Computed values

Compound  Symmetry  Case  Functional  Remark  Heat of formation [eV/atom]
InZnVF6  P312  spins ferromagnetic  WC  doubtful: it includes the strain energy of another functional's geometry  -2.33
K2PdBr3Cl  Amm2  -  DFT-r2SCAN  -  -1.49